{"compound": "C13H15NO4", "space_group": "#2", "method": "r2SCAN+rVV10", "energy of formation [eV per atom]": -0.2}
{"compound": "thallium cerium actinium sulfide (Tl2CeAcS4)", "space_group": "#10", "method": "r2SCAN+rVV10", "net moment [μB per atom]": 0.1}
{"compound": "Cs2AsTe3", "space_group": "#14", "method": "hybrid DFT (HSE06)", "calculated least direct gap [eV]": 1.52, "calculated band gap with spin-orbit coupling [eV]": 1.36, "calculated least direct gap with spin-orbit coupling [eV]": 1.46}
{"compound": "intermetallic PdPtZn6", "space_group": "#69", "method": "DFT (r2SCAN)", "mean Bader basin volume (Pd) [Å³]": 16.8, "mean Bader basin volume (Pt) [Å³]": 19.7, "mean Bader basin volume (Zn) [Å³]": 12.7}
{"compound": "praseodymium yttrium sulfide (PrY3S6)", "space_group": "#11", "method": "DFT (r2SCAN)", "mean electron mass [electron masses]": 0.74}
{"compound": "P5N5Br10", "space_group": "#2", "method": "hybrid DFT (HSE06)", "calculated band gap [eV]": 4.6}
{"compound": "intermetallic In8Sn3Bi2", "space_group": "#12", "method": "DFT (r2SCAN)", "states at Fermi level with spin-orbit coupling [per eV per atom]": 0.47}
{"compound": "intermetallic FeCo14Ni", "space_group": "#38", "method": "DFT (r2SCAN)", "net moment [μB per atom]": 1.8}